Computed values

r2SCAN meta-GGA predicts that Cs2La2TeSe3 (P3m1) has an E_f of -2.01 eV per atom.
rVV10 predicts that Sn2H2Cl4 (P21/c) has an E_f of -0.62 eV per atom.
HSE06 hybrid DFT gives SrSnS2 (Amm2) (remark: doubtful: it includes the strain energy of another functional's geometry) an E_f of -1.32 eV per atom.
MACE-MPA-0 (machine-learned potential) predicts that YCrRh6 (P4/mmm) has an E_f of -0.27 eV per atom.